Cu2HgSnSe2Te2 [Fmm2] by PBEsol → theoretical band gap 0.0 eV
orthorhombic ZnPtBa2 [No. 38], cell parameters taken from Sr2PtZn by r2SCAN → theoretical band gap 0.0 eV